ordered Hf0.5Ti0.5Si (P21/m); DFT-PBE; lattice parameter a: 5.142 Å; unit-cell parameter b: 3.713 Å; c-axis length: 6.751 Å; density ρ: 7.282 g/cm^3; mean distance to the closest neighbouring atom: 2.537 Å; β angle of the conventional unit cell: 90.96 degrees
hafnium zirconium niobium nitride (Hf5Zr2NbN8) (Pm); RPBE; density of states within about 0.4 eV of the Fermi energy: 0.305 states/eV per atom